HSE06 gives the Si site occupied by La in a stack of amorphous SiO<sub>2</sub> between two Mo(110) contacts with an extra 1.8 O per nm² (in the a-SiO<sub>2</sub> dielectric, 8.7 Å from the terminating plane of the electrode at interface 1, first shell of 4 O, density per area 8.9×10¹³ cm⁻²) (remark: one site in one model) a defect charge state with E<sub>F</sub> aligned to the electrode Fermi level of -1 e, a defect-induced gain in Bader electrons of the electrode of -0.46, a nearest-neighbor distance of the La atom, to O of 2.16 Å and a QTAIM atomic charge of La of 2.23 e.

rev-vdW-DF2//r²SCAN+rVV10 gives the etch step (*Ge)(*Si)SiF2 → the surface without it + SiF2(g) (SiF2 leaving; once the site has reacted with 1 F2) on Si<sub>0.5</sub>Ge<sub>0.5</sub>(100)-2×1 capped with one F per dimer atom (Si centre initially coordinated by F at 1.59 and 1.59 Å, Si at 2.34 Å and Ge at 2.38 Å, 1.22 nm² supercell) (remark: r2SCAN+rVV10 missed its lab check on desorption; one random arrangement of the alloy) an energy of reaction with the products at infinite separation of 2.51 eV.

r²SCAN+rVV10//rev-vdW-DF2 gives the reaction MoCp(CO)2(NO)(g) + 3/2 N2H4(g) → Mo(s) + 4 HCN(g) + 3 CO(g) + 7/2 H2(g) (remark: this method missed its lab check, putting depositions too far uphill) an electronic reaction energy ΔE<sub>r</sub> of 7.04 eV, a reaction free energy ΔG(T = 200 °C, p<sub>i</sub> = 1 bar for each gas) of 0.32 eV, a reaction free energy ΔG(T = 300 °C, p<sub>i</sub> = 1 bar for each gas) of -0.83 eV and a reaction free energy ΔG(T = 400 °C, p<sub>i</sub> = 1 bar for each gas) of -1.98 eV.

r2SCAN predicts that the K-C pair (K<sub>i</sub>–C<sub>O</sub>) in α-quartz silicon(IV) oxide (P3<sub>2</sub>21, No. 154) (charge -1, C1 symmetry, local vibrational mode: the only one, in a phonon gap) has a fractional contribution of the defect's carbon atom to the kinetic energy of the mode of 0.37, a squared amplitude of the normalized mass-weighted eigenvector on a nearby O atom (larger value of 2 such atoms) of 0.19, a fraction of the mode's kinetic energy on a Si atom 1.76 Å from the defect's C atom of 0.08, a squared amplitude of the normalized mass-weighted eigenvector on a nearby Si atom (larger value of 2 such atoms) of 0.06, a fraction of the mode's kinetic energy on a Si atom 1.75 Å from the defect's C atom of 0.03 and a fraction of the mode's kinetic energy on a nearby Si atom (smaller contribution of 2 such atoms) of 0.03.

r²SCAN-D4//ωB97X-D3(BJ) gives the gas-phase dissociation BH2(NEtMe) → BH(NEtMe) + H (remark: not checked against measurements) a BDE at 0 K of 4.29 eV.

HISS gives a Si vacancy near the interface of pseudomorphic Si0.75Ge0.25 on Si(001) (3.4 Å into the Si from interface 1, at a site bonded to 4 Si, Fermi level at the VBM of Si0.75Ge0.25, against Si) (remark: one site in one model; not checked against measurements) an E<sub>form</sub>(q = +2) of 4.74 eV, an E<sub>form</sub>(q = +1) of 4.65 eV, an E<sub>form</sub>(q = -1) of 5.46 eV and an E<sub>form</sub>(q = -2) of 6.40 eV.

TASK on r²SCAN+rVV10 geometries gives 2H-MoTe2 (P63/mmc) with Nb on 12.5% of the Mo sites (1.6×10²¹ cm⁻³) (bulk layered crystal, periodic array of neutral dopants, at the undoped r2SCAN+rVV10 lattice, no spin-orbit coupling) (remark: not checked against measurements) a net magnetic moment per dopant of 0.13 μB, a site-projected magnetic moment of Nb of 0.01 μB and a magnetic moment on the atoms neighboring Nb of -0.01 μB.

r2SCAN gives polar orthorhombic (Pca2_1) HfO<sub>2</sub>, Y on 3.12% of cation sites, Sc on 3.12% of cation sites, compensating O vacancies on 1.56% of O sites (zero pressure, single Hf<sub>30</sub>YScO<sub>63</sub> SQS realization, lowest switching path found with all atoms free to move independently, 32 f.u.) (remark: not checked against measurements) a barrier height for polarization switching of 55.6 meV per formula unit.

r²SCAN+rVV10//rev-vdW-DF2 gives the surface reaction CN(ad) → C(ad) + N(ad) on Ir(111) with coadsorbed carbon at 3.9 atoms/nm² (slab cell with a surface area of 1.03 nm²) (remark: the same calculation in rev-vdW-DF2 missed its lab check on clean surfaces' barriers; the barrier may be too high, as the path starts above the reactants' lowest state; the layer rearranges into a higher form than its reference, and a lower one may exist; the search may have missed a lower arrangement of the layer) an E<sub>TS</sub> − E<sub>IS</sub>, with the adsorbed reactant as initial state of 2.25 eV, a reverse activation barrier from the separately adsorbed products of 1.79 eV and a change in transition-state energy from the clean surface, with both energies relative to the gas of 1.11 eV.

r2SCAN predicts that an O atom (bonded to 2 Ga and 1 Zn; to 1 In, 2 Ga and 1 Zn without the defect; 1.89 Å from the defect) at an O vacancy (charge +2; the missing O was bonded to 2 Ga and 1 Zn; nearest metals Zn at 2.2 Å, Ga at 2.3 Å, Ga at 2.3 Å, Ga at 3.0 Å and Ga at 3.2 Å) in amorphous In-Ga-Zn oxide (In:Ga:Zn = 1:2:1) (remark: such values missed their lab check; a learned potential made the glass) has a ¹⁷O C_Q of 4.21 MHz and an EFG tensor asymmetry of 0.42.

r²SCAN+rVV10 predicts that the reaction Ta-O + HF → Ta-F + H-O of one molecule with one Ta-O bond in vitreous Ta<sub>2</sub>O<sub>5</sub> (single representative site, initially r(Ta–O) = 2.07 Å, 6 O on the attacked Ta, 3 Ta on the leaving O, angles to the bond 106°/106°, transition state) (remark: a learned potential made the glass; other bonds change too; the attacked bond doesn't fully break; a higher saddle may lie on the way) has an imaginary frequency (rest of the glass fixed) of 235 cm⁻¹, a Ta(attacked)–O(leaving) distance of 2.09 Å, a Ta···F separation of the attacked centre and the guest molecule's F of 2.09 Å, a r(F_mol···H_transferred) of 2.59 Å and a separation between the departing oxygen and the hydrogen being transferred of 1.17 Å.

r²SCAN+rVV10 with HSE06 band edges gives In incorporated on the Sn sublattice (InSn) in tetragonal tin(II) oxide (remark: this method missed its lab check) a most positive stable charge of 0.00 e and a lowest stable defect charge state of -1 e.